Calculated properties

HSE06+SOC run on junction between Zn0.9375Cd0.0625S0.25Se0.75 and InxAl1−xP (x = 0.25) on a (110) Ge substrate finished: valence band offset Ev(first layer) − Ev(second layer) = -0.307 eV, computed Eg(first layer) = 2.33 eV, computed Eg(second layer) = 2.15 eV